First-principles data

Task: estimate the DFT-r2SCAN result for the 19 O atoms (those within 4 Å of the defect) at an O vacancy holding two H (charge 0; as two H on metals; the missing O was bonded to 1 In and 3 Zn; nearest metals In at 2.0 Å, Zn at 2.1 Å, Zn at 2.1 Å, Zn at 2.3 Å and In at 3.3 Å) in amorphous In-Zn oxide (In:Zn = 1:3) (remark: not checked against measurements; a learned potential made the glass).
Answer: average defect-induced change in the initial-state O 1s binding energy of the same atoms -0.02 eV